First-principles data

| crystal | symmetry | functional | result |
|---|---|---|---|
| monoclinic nickel vanadium telluride (NiV2Te4) | C2/m, No. 12 | r²SCAN | nickel 3d density of states at the Fermi energy per eV per nickel atom 0.51; vanadium 3d density of states at the Fermi energy per eV per vanadium atom 0.44; tellurium 5s density of states at the Fermi energy per eV per tellurium atom 0.009; tellurium 5p density of states at the Fermi energy per eV per tellurium atom 0.14 |
| hexagonal BP2Ti6 | P-62m, No. 189 | r²SCAN | titanium 3d density of states at the Fermi energy per eV per titanium atom 0.40; boron 2p density of states at the Fermi energy per eV per boron atom 0.033; phosphorus 3p density of states at the Fermi energy per eV per phosphorus atom 0.038 |